Calculated properties

## K2SiF6:Mn4+ (P = 8 GPa)
embedded-cluster CASCI(3,5) on r²SCAN orbitals results
⁴T2 absorption: 2.597 eV
Stokes shift of ⁴T2: 0.366 eV
emission energy: 1.791 eV